Be2Sn2P3Sb (C2) by HSE -> calculated band gap 0.97 eV
Zr4AgZn (P4/mmm) by r²SCAN -> volume 20.8 Å³ per atom
Ti2As (P4/nmm), in the Sc2As lattice by GGA-PBEsol -> lowest optical phonon at the zone centre (negative if imaginary) -59.11 cm⁻¹
B2 YAl by DFT-LDA -> volume 22.0 Å³ per atom
Hf4AuZn (Cmmm) by MACE-MPA-0 (machine-learned potential) -> volume 20.0 Å³ per atom
AuAlSiSe4 (I-4) by AM05 -> electron effective mass 0.17 electron masses
Ti2Se3 (R-3c), biaxially strained by -0.5% in the (0001) plane by LAK -> density of states within about 0.2 eV of the Fermi level 0.578 states/eV per atom
Ba3PbTa2O9 (P-3m1) by MACE-MPA-0 (machine-learned potential) -> shear modulus (Hill average) 47.87 GPa, Young's modulus (Hill average) 125.4 GPa, elastic constant C11 184.9 GPa, elastic constant C12 71.41 GPa, elastic constant C13 79.64 GPa, elastic constant C33 161.3 GPa
NaCuF2 (R-3m) by HSE -> density 3.436 g/cm³, mean distance to the nearest neighbour 1.941 Å, lattice constant a 3.384 Å, lattice constant c 18.20 Å, mean distance from the Na site to its 6 nearest neighbours 2.299 Å
BGaAl3As5 (Imm2) by HSE -> calculated band gap 1.55 eV
Ba2AuO2I (R-3m) by r²SCAN -> volume 28.8 Å³ per atom
L12-ordered CoPt3 by r²SCAN -> largest spin moment on one atom 2.259 μB; vs observed: ordered moment 1.64 μB (Cu3Au type, for Co, atomically ordered)
ScInN2 (P-4m2), -0.75% uniaxial strain along [001] by PBEsol on HSE06 bands with spin–orbit coupling -> electron mobility at 300 K (mean over directions) 691.4 cm²/(V s), electron mobility at 300 K (along the stress) 562.1 cm²/(V s), electron mobility at 300 K (across the stress, on average) 756.0 cm²/(V s), hole mobility at 300 K (mean over directions) 44.24 cm²/(V s), hole mobility at 300 K (along the stress) 50.19 cm²/(V s), hole mobility at 300 K (across the stress, on average) 41.27 cm²/(V s)
WNi2Pd2 (Cm) by WC -> density of states within about 0.4 eV of the Fermi level 0.888 states/eV per atom
CaSc2Ir3 (P4/mmm) by GGA-PBEsol -> bulk modulus 139 GPa
RbKBi2F8 (C2/m) by r²SCAN -> formation energy -2.75 eV per atom